Simulation summary

Within r2SCAN, the recoil ejection of Cl from the surface of silicon (100) (clean p(2×2) asymmetric-dimer starting surface, HCl uptake 5.1 nm⁻²) (kick along the outward normal to the Cl atom, which has 1 Cl-Si bond to the surface and is outermost, 1.18 nm² cell at 0 K) is found to have a pre-recoil Cl–Si bond distance between the kicked species and the surface of 2.06 Å and a Bader effective charge of the struck chlorine atom before momentum transfer of -0.74 e.